a Ga dangling bond (backed by three N) near the interface of SiO2 on the polar faces of GaN (0.7 Å into the GaN from interface 1, the Ga face, (0001), of GaN against SiO2, total charge 0, reaction: among the atoms of Ga-Cl + H2O, a step that breaks Ga-O, Ga-O and Ga-Cl and forms Ga-Cl, Ga-O and Ga-O) was studied in RPBE + transition-state theory with a kT/h prefactor (remark: one path at one site in one model; a more direct path may be much lower; not checked against measurements), where its log10 of the forward rate in s⁻¹ at 125 °C equals -2.8, its log10 of the forward rate in s⁻¹ at 400 °C equals 3.9, its log10 of the reverse rate in s⁻¹ at 125 °C equals -6.3 and its log10 of the reverse rate in s⁻¹ at 400 °C equals 1.8.